Calculated properties

[r2SCAN+rVV10 with HSE06 band edges] tungsten(110) [Im-3m]/InGaSb2(100) [P-4m2] [zincblende (110)] stack (remark: this method failed a lab check: a barrier's change between two metals on one substrate): n-type SBH = -0.27 eV, p-type SBH = 0.39 eV
[r2SCAN+rVV10] 1L-ZrNCl contacted by tungsten(100): unrelaxed work of adhesion = 1.247 J/m2, sheet-to-surface distance = 2.469 Å, contact work function = 4.225 eV, vacuum level change (sheet-covered minus bare surface) = 0.260 eV
[r2SCAN+rVV10 with HSE06 band edges] palladium disulfide (001) [Pbca]/antimony selenide (100) [Pnma] heterojunction: valence band discontinuity ΔEv (positive if higher in PdS2) = 0.16 eV, conduction band discontinuity ΔEc (positive if higher in PdS2) = -0.27 eV
[r2SCAN] crystalline NbTi/a-ZrO2 gate stack, with 7 O/nm² at the interface (remark: a learned potential made the glass; this method failed its lab check): effective work function (EWF) = 3.538 eV
[r2SCAN+rVV10 with HSE06 band edges] CuBS2(101) [I-42d]/alumina(01-12) [R-3c] heterojunction: valence band discontinuity ΔEv (positive if higher in CuBS2) = 3.63 eV, conduction band discontinuity ΔEc (positive if higher in CuBS2) = -1.83 eV
[r2SCAN+rVV10] Pnma Ca2SiO4(010) on I-42d CuBSe2(101): interfacial work of separation = 1.33 J/m2, minimum interfacial distance = 1.38 Å, interface dipole barrier = -3.20 eV
[r2SCAN+rVV10] tin diselenide/cadmium iodide van der Waals heterostructure: binding energy Eb = 10.60 meV Å⁻², separation between the two sheets = 3.689 Å, interfacial dipole step ΔV = 0.067 eV
[r2SCAN+rVV10 with HSE06 band edges] P42/mnm SnO2(100) on Ia-3 La2O3(110): valence band discontinuity ΔEv (positive if higher in SnO2) = -2.02 eV, conduction band discontinuity ΔEc (positive if higher in SnO2) = -4.07 eV